diamond cubic Si, Ni<sub>Si</sub>, charge +1, spin 1/2, about C3v symmetry, nucleus: Si with 1 Ni at 2.28 Å and 3 Si at 2.36 Å, 2.28 Å from the atom with the most spin | DD-PBE0 on HSE06 geometries (remark: sensitive to the k-mesh; the isotropic part lacks core polarization) | Si-29 contact hyperfine constant: -90.8 MHz | ²⁹Si anisotropic HFCC A<sub>aniso</sub> (A∥ = A<sub>iso</sub> + 2A_aniso): -26.0 MHz